DFT results

According to r2SCAN-D4//ωB97X-D3(BJ), the gas-phase dissociative ionization e⁻ + Si2Me6 → SiMe3⁺ + SiMe3 + 2 e⁻ (remark: not checked against measurements) has a thermochemical threshold at 0 K of 9.42 eV.
According to CCSD(T)//ωB97X-D3(BJ), dissociative electron capture by gaseous SiH3Cl to give SiH3⁻ and atomic chlorine (remark: not checked against measurements) has a thermochemical threshold at 0 K of 3.23 eV.